Calculated properties

## a-Si3N4 with 4.3 NH2/nm² and 4.3 NH/nm², reaction [C11H19O2]* + Ru(tmm)(CO)3 → [C11H19O2]Ru(tmm)(CO)2* + CO (Ru(tmm)(CO)3 = tricarbonyl(trimethylenemethane)ruthenium) at a full inhibitor layer of 2,2,6,6-tetramethyl-3,5-heptanedione (enol) (bound by Hthd + NH2* → C11H19O2* + NH3; 1.7 per nm²), 1.16 nm² periodic slab model
r2SCAN+rVV10 results
remark: an unconfirmed saddle; one patch of a glass that a learned potential made; the slab has a lower form
Bader partial charge on the reacting O atom in the transition-state structure: -1.20 e
Bader partial charge on the reacting Ru atom in the transition-state structure: 0.88 e
Bader partial charge on the reacting C atom in the transition-state structure: 1.17 e

## the gas-phase dissociative electron attachment e⁻ + GaMe(NMe2) → GaMe + NMe2⁻
CCSD(T)//ωB97X-D3(BJ) results
remark: not checked against measurements
thermochemical threshold E_th(0 K): 1.11 eV